Simulation summary

bare RuAl(110), surface Ru atom (bonded to 6 Al and 4 Ru, and to N of the adsorbate; 0.1 Å above the adsorbate-free surface's top heavy atom; one of 2 alike) beside intact adsorbed benzotriazole, coverage 1.00 per nm²
functional: PBEsol ΔSCF on r2SCAN+rVV10 geometries
remark: its lab check passed, but had no case like this
EB(Ru 3d5/2) − EB(substrate Ru 3d5/2): 0.17 eV